Computed values

PdPtFe2(1 1 0) slab (P4/mmm, no. 123), 5.7 Å film
functional: r2SCAN meta-GGA
density of states within about 0.2 eV of the Fermi level: 0.754 states/eV per atom
spin polarisation near the Fermi level: -62.13 %
largest spin moment on one atom: 3.360 μB

Ca2Pd2Bi, (100) film, about 8 Å thick (on the ordered crystal's own axes), with Ba for the outermost Ca
functional: rev-vdW-DF2
remark: doubtful
density of states within about 0.2 eV of the Fermi level: 0.416 states/eV per atom

ZnAg2Sr (R-3m, no. 166)
functional: DFT (PBEsol)
density of states within about 0.2 eV of the Fermi level: 0.434 states/eV per atom
mean Fermi velocity: 7.696 10⁵ m/s
shear modulus (Hill average): 20.88 GPa
Young's modulus (Hill average): 54.50 GPa
elastic constant C11: 100.2 GPa
elastic constant C12: 45.94 GPa

Al2CuPt3(1 1 0) slab (P4/mmm, no. 123), 4.0 Å film
functional: r²SCAN+SOC
remark: doubtful
density of states within about 0.2 eV of the Fermi level: 0.351 states/eV per atom

Ca2Ag (I4/mcm), (101) surface, 12.2 Å film
functional: HSEsol+SOC
remark: doubtful
density of states within about 0.2 eV of the Fermi level: 0.655 states/eV per atom

NiPt2Co, thin film exposing the (100) face, about 9 Å thick ({110} on the underlying tetragonal axes)
functional: DFT (PBEsol)
density of states within about 0.2 eV of the Fermi level: 1.337 states/eV per atom
spin polarisation near the Fermi level: -60.78 %
largest spin moment on one atom: 2.038 μB

BiNbZr2 (P4/mmm, no. 123)
functional: HLE17
density of states within about 0.2 eV of the Fermi level: 0.703 states/eV per atom
mean Fermi velocity: 3.693 10⁵ m/s

PdFe3Mn2(0 1 0) slab (C2/m, no. 12), 5.3 Å film
functional: DFT (PBEsol)
remark: doubtful
density of states within about 0.2 eV of the Fermi level: 1.216 states/eV per atom
spin polarisation near the Fermi level: -42.59 %
largest spin moment on one atom: 3.418 μB

W8Nb (I4/mmm, no. 139)
functional: BEEF-vdW
density of states within about 0.2 eV of the Fermi level: 0.419 states/eV per atom

AuPt2(1 1 0) slab (I4/mmm, no. 139), 5.9 Å film
functional: optB88-vdW
density of states within about 0.2 eV of the Fermi level: 1.321 states/eV per atom

Tl6SePo2 (C2/m, no. 12)
functional: r²SCAN-L
density of states within about 0.2 eV of the Fermi level: 0.056 states/eV per atom

IrZrP(1 0 0) slab (Pnma, no. 62), 13.0 Å film
functional: HISS
density of states within about 0.2 eV of the Fermi level: 0.168 states/eV per atom

Zn3YCa2, thin film exposing the (110) face, about 8 Å thick, with Mg for the outermost Ca
functional: rev-vdW-DF2
density of states within about 0.2 eV of the Fermi level: 0.649 states/eV per atom

WC-type HfS(11-20) slab, 8.4 Å film
functional: HSE06 hybrid DFT
density of states within about 0.2 eV of the Fermi level: 0.445 states/eV per atom

Ca2AgIn (Fm-3m), (110) surface, 7.9 Å film
functional: r2SCAN meta-GGA
density of states within about 0.2 eV of the Fermi level: 0.711 states/eV per atom

CrRh3 (P-6m2), (11-20) surface, 6.6 Å film
functional: DFT (PBEsol)
density of states within about 0.2 eV of the Fermi level: 1.479 states/eV per atom
spin polarisation near the Fermi level: 12.46 %
largest spin moment on one atom: 1.778 μB

Al7Cu2Ca3(1 0 0) slab (C2/m, no. 12), 9.0 Å film
functional: DFT (PBEsol)
density of states within about 0.2 eV of the Fermi level: 0.478 states/eV per atom

VCaB4(11-20) slab (P6/mmm, no. 191), 6.1 Å film
functional: HSE06 hybrid DFT
density of states within about 0.2 eV of the Fermi level: 0.207 states/eV per atom

MoZrSi(0 0 1) slab (Pnma, no. 62), 8.2 Å film
functional: MS-B86bl
density of states within about 0.2 eV of the Fermi level: 0.690 states/eV per atom

CoSc2SiGe(0 1 0) slab (C2/m, no. 12), 5.9 Å film
functional: DFT-LDA
density of states within about 0.2 eV of the Fermi level: 0.961 states/eV per atom

Al3RuNb2, thin film exposing the (10-10) face, about 13 Å thick (on the ordered crystal's own axes), with Si for the outermost Al
functional: DFT (PBEsol)
density of states within about 0.2 eV of the Fermi level: 0.628 states/eV per atom

Ti4N3(1 0 0) slab (I4/mmm, no. 139), 4.2 Å film
functional: HSE06 hybrid DFT
density of states within about 0.2 eV of the Fermi level: 0.361 states/eV per atom

W2PtPd3 (Pmm2), (110) surface, 9.0 Å film
functional: MS0
density of states within about 0.2 eV of the Fermi level: 0.588 states/eV per atom

PdPt2Fe3 (P2/m, no. 10)
functional: PBEsol+SOC
density of states within about 0.2 eV of the Fermi level: 0.657 states/eV per atom
largest spin moment on one atom: 2.867 μB
largest orbital moment on one atom, in size: 0.066 μB